Q: What does DFT (r2SCAN) give for neutral Sb(In) (site 3 of 6) in trigonal In₆P₂As₃Sb in P3m1 (36-atom cell, from the pure elements) (remark: doubtful)?
A: The ΔE_f is 0.37 eV.

Task: estimate the DFT-PBEsol result for neutral Cd(S) in tetragonal MgCdS₂ in P4̄m2 (32-atom cell, from the pure elements).
Answer: ΔE_f 5.12 eV